First-principles data

* K2MgMn2P2F2 (I4/mmm): DFT-r2SCAN atomic volume 16.9 A^3/atom
* Pd3S4 (Fd-3m): DFT-r2SCAN shear modulus μ 28 GPa, Young's modulus E 79 GPa
* rhombohedral scandium gallium oxide ScGaO<sub>2</sub> (R-3m, #166): DFT-r2SCAN total magnetic moment per atom 0.00 μ_B/atom
* orthorhombic Y-Fe-Co-Pb compound Y<sub>12</sub>FeCo<sub>4</sub>Pb (Immm, #71): DFT-r2SCAN total magnetic moment per atom 0.00 μ_B/atom